Computed values

Calculations on dicobalt hexacarbonyl tert-butylacetylene adsorbed on TiN (100), bare (supercell area of 1.16 nm²) with r2SCAN+rVV10 (remark: not checked against measurements; the adsorbed molecule has a nearly broken bond) yield a molecular ΔE_ads (negative for binding) of -2.86 eV.
With HSE06-D3(BJ)//r2SCAN+rVV10, we obtain for MoO2Cl2 adsorbed on a full inhibitor layer of (dimethylamino)dimethyl(3,3,3-trifluoropropyl)silane (bound by SiMe2(C2H4CF3)(NMe2) + H* → SiC5H10F3* + C2H7N; 2.1 per nm²), less one molecule per cell, on amorphous SiO₂ film surface with an areal OH density of 4.1/nm² (supercell area of 1.45 nm²) (remark: not checked against measurements; one patch of a glass that a learned potential made; the slab has a lower form) a molecular ΔE_ads (negative for binding) of -0.87 eV.